DFT results

Within DFT-PBEsol, Co2Mo (Fd-3m) is found to have an electronic DOS in a window of about ±0.2 eV centered on the Fermi energy of 1.681 states/eV per atom, an electron spin polarization in an energy window around EF of -17.58 %, an arithmetic mean of the Voigt and Reuss shear moduli of 138.3 GPa, a Hill Young's modulus EH of 354.7 GPa, a second-order elastic constant C11 of 437.3 GPa and a second-order elastic constant C12 of 188.1 GPa.
RhCu3 (P-6m2) was studied in DFT (r2SCAN), where its electronic DOS in a window of about ±0.2 eV centered on the Fermi energy equals 0.675 states/eV per atom, its average band velocity magnitude at EF equals 4.652 10⁵ m/s, its unscreened plasma energy averaged over polarisation directions equals 7.194 eV, its ab-plane unscreened plasma frequency equals 7.700 eV, its Drude plasma frequency for light polarized along c equals 6.056 eV and its ρ × λ (directional average) equals 7.008 10⁻¹⁶ Ω m².
ScZr3 (P-6m2) (on the lattice of YZr3) was studied in HISS+SOC, where its electronic DOS in a window of about ±0.2 eV centered on the Fermi energy equals 0.684 states/eV per atom and its average band velocity magnitude at EF equals 3.509 10⁵ m/s.
Within HISS, Zn2Mg6N (Fm-3m) is found to have an electronic DOS in a window of about ±0.2 eV centered on the Fermi energy of 0.281 states/eV per atom.
PtSiP2 (P-4m2) was studied in DFT (LDA), where its electronic DOS in a window of about ±0.2 eV centered on the Fermi energy equals 0.270 states/eV per atom, its average band velocity magnitude at EF equals 6.198 10⁵ m/s, its arithmetic mean of the Voigt and Reuss shear moduli equals 40.75 GPa, its Hill Young's modulus EH equals 110.7 GPa, its second-order elastic constant C11 equals 170.8 GPa and its second-order elastic constant C12 equals 81.38 GPa.
Within DFT (LDA), Ti3Cu2 (I4/mmm) (at 4 GPa) is found to have an electronic DOS in a window of about ±0.2 eV centered on the Fermi energy of 0.963 states/eV per atom.
Sc3SeP2 (Immm) was studied in DFT (LDA), where its electronic DOS in a window of about ±0.2 eV centered on the Fermi energy equals 0.284 states/eV per atom.
Within HSEsol+SOC, CuPt3 (P63/mmc) is found to have an electronic DOS in a window of about ±0.2 eV centered on the Fermi energy of 0.587 states/eV per atom.
Zn2MgSrGe2 (P-3m1) (biaxial ε∥ = -1.6%, (0001) plane) was studied in DFT-PBEsol, where its electronic DOS in a window of about ±0.2 eV centered on the Fermi energy equals 0.172 states/eV per atom, its strain energy Es equals 4.975 meV per atom and its average of the two in-plane principal stresses (tension taken as positive) equals -2.417 GPa.
Within hybrid DFT (HSE06), InPd5 (P-6m2) (keeping the Ag5In lattice) is found to have an electronic DOS in a window of about ±0.2 eV centered on the Fermi energy of 1.005 states/eV per atom.
Within DFT-PBEsol, MgLaSi (I41md) is found to have an electronic DOS in a window of about ±0.2 eV centered on the Fermi energy of 0.833 states/eV per atom, an arithmetic mean of the Voigt and Reuss shear moduli of 37.32 GPa, a Hill Young's modulus EH of 93.07 GPa, a second-order elastic constant C11 of 101.5 GPa, a second-order elastic constant C12 of 34.06 GPa and a second-order elastic constant C13 of 40.98 GPa.
Within HSEsol, Sc2PSe (P4/mmm) (on the lattice of Sc2AsSe) is found to have an electronic DOS in a window of about ±0.2 eV centered on the Fermi energy of 0.311 states/eV per atom and an average band velocity magnitude at EF of 7.631 10⁵ m/s.
Within vdW-DF, Ta4V (R-3m) is found to have an electronic DOS in a window of about ±0.2 eV centered on the Fermi energy of 1.461 states/eV per atom.
Within DFT (r2SCAN), BAl3N2As2 (P3m1) is found to have an electronic DOS in a window of about ±0.2 eV centered on the Fermi energy of 0.163 states/eV per atom.
Cu3AgRh2 (P4/mmm) (keeping the Rh2AgZn3 lattice) was studied in DFT (r2SCAN), where its electronic DOS in a window of about ±0.2 eV centered on the Fermi energy equals 0.658 states/eV per atom, its electron spin polarization in an energy window around EF equals -57.50 %, its maximum site-projected spin moment equals 0.802 μB, its unscreened plasma energy averaged over polarisation directions equals 5.075 eV, its ab-plane unscreened plasma frequency equals 5.220 eV and its Drude plasma frequency for light polarized along c equals 4.772 eV.
W2MoGeC4 (P3m1) (-1% biaxial strain in the (11-20) plane) was studied in AM05, where its electronic DOS in a window of about ±0.2 eV centered on the Fermi energy equals 0.527 states/eV per atom.
Within MS0, HgAg2GeS2Te2 (Fmm2) is found to have an electronic DOS in a window of about ±0.2 eV centered on the Fermi energy of 0.063 states/eV per atom.
InBa2O4 (I4/mmm) was studied in r2SCAN+SOC, where its electronic DOS in a window of about ±0.2 eV centered on the Fermi energy equals 1.005 states/eV per atom.
Within DFT (r2SCAN), PtPdBr6 (R-3) (remark: doubtful: a missing or small moment may come from starting with too little spin, or none) is found to have an electronic DOS in a window of about ±0.2 eV centered on the Fermi energy of 0.783 states/eV per atom.
Within HSEsol, PtRu (P4/mmm) is found to have an electronic DOS in a window of about ±0.2 eV centered on the Fermi energy of 1.007 states/eV per atom and an average band velocity magnitude at EF of 6.216 10⁵ m/s.
Within rev-vdW-DF2, WNbSSe3 (P3m1) (under an applied pressure of 8 GPa) is found to have an electronic DOS in a window of about ±0.2 eV centered on the Fermi energy of 0.469 states/eV per atom.
Within MS-B86bl, ZnCoPtZr (I-4m2) is found to have an electronic DOS in a window of about ±0.2 eV centered on the Fermi energy of 0.318 states/eV per atom, an average band velocity magnitude at EF of 5.006 10⁵ m/s, an electron spin polarization in an energy window around EF of 73.84 % and a maximum site-projected spin moment of 1.376 μB.
Within r2SCAN+rVV10, Pt4Mo (I4/m) is found to have an electronic DOS in a window of about ±0.2 eV centered on the Fermi energy of 0.863 states/eV per atom.
Within hybrid DFT (HSE06), ZrSb2 (P4/nmm) is found to have an electronic DOS in a window of about ±0.2 eV centered on the Fermi energy of 0.347 states/eV per atom.
Al4N3As (Pmm2) was studied in HSEsol, where its electronic DOS in a window of about ±0.2 eV centered on the Fermi energy equals 0.085 states/eV per atom.
Within DFT (r2SCAN), B19′ TiNi (uniaxial [100] strain of +1%) is found to have an electronic DOS in a window of about ±0.2 eV centered on the Fermi energy of 0.526 states/eV per atom, an average band velocity magnitude at EF of 2.706 10⁵ m/s, a strain energy Es of 0.671 meV per atom and a stress along the uniaxial loading direction (positive for tension) of 1.248 GPa.
Within DFT-PBEsol, Ag2Cu3Ni (P-3m1) (uniaxial [0001] strain of +2%) is found to have an electronic DOS in a window of about ±0.2 eV centered on the Fermi energy of 0.469 states/eV per atom, a strain energy Es of 3.074 meV per atom and a stress along the uniaxial loading direction (positive for tension) of 3.420 GPa.
Within DFT (r2SCAN), V3InO6 (R3) is found to have an electronic DOS in a window of about ±0.2 eV centered on the Fermi energy of 0.293 states/eV per atom, an electron spin polarization in an energy window around EF of 100 % and a maximum site-projected spin moment of 1.687 μB.
Within optB88-vdW, VTi5 (P-62m) is found to have an electronic DOS in a window of about ±0.2 eV centered on the Fermi energy of 1.580 states/eV per atom.
Within HISS, Ag2K (Imma) (keeping the KIn2 lattice) is found to have an electronic DOS in a window of about ±0.2 eV centered on the Fermi energy of 0.332 states/eV per atom.
Within vdW-DF3-opt2, L12 Rh3Ti is found to have an electronic DOS in a window of about ±0.2 eV centered on the Fermi energy of 0.940 states/eV per atom and an average band velocity magnitude at EF of 4.025 10⁵ m/s.
Ir7Mo (Fm-3m) was studied in DFT (LDA), where its electronic DOS in a window of about ±0.2 eV centered on the Fermi energy equals 0.831 states/eV per atom.